crystal & space group & case & method & remark & integrated spin magnetization in the atom's Voronoi volume [electrons] \\
\hline
diamond cubic Si & Fd-3m, cubic & Feᵢ–Zn_Si complex, charge -1, spin 3/2, about C3v symmetry, nucleus: Si with 4 Si at 2.34 to 2.39 Å and 1 Fe at 2.46 Å, 2.46 Å from the atom with the most spin, mean of 3 alike & r2SCAN on HSE06 geometries & - & 0.039 \\
3C-SiC & - & V_Si–N_C complex, 3C polytype, charge 0, spin 3/2, about C3v symmetry, nucleus: Si with 4 C at 1.88 to 1.89 Å, 4.6 Å from the atom with the most spin, mean of 3 alike & r2SCAN on HSE06 geometries & a state with opposed spins is lower; not HSE06's ground state & 0.007 \\